Rb2H2Te (C2/c), (010) surface, 11.8 Å film by PBEsol => surface formation energy 0.19 J/m^2